DFT-r2SCAN predicts that Ac2CdAs4 (P21) has a net magnetization of 0.0 μB per atom.
r2SCAN+rVV10 gives PbBi25MnThTe7Se11S3 (P1) (remark: the magnetic order is undecided) a net magnetization of 0.1 μB per atom.
DFT-r2SCAN predicts that HgBeTe2 (P-4m2) has a net magnetization of 0.0 μB per atom.
DFT-r2SCAN predicts that Ni3InAs (Pbcm) has a net magnetization of 0.0 μB per atom.